Computed values

Formula  Space group  System  expt.  Method  Result
silicon carbide  P6̄m2  -  SiC (cubic, beta, F-43m): formation enthalpy -65.3 kJ/mol, or -0.338 eV/atom (298.15 K)  PBEsol  heat of formation 0.95 eV per atom
GeSi₃C₆  Cm  +2.4% biaxial strain in the (010) plane  -  optB88-vdW  density of electronic states g(E) within roughly 0.2 eV on either side of the Fermi level 0.155 states/eV per atom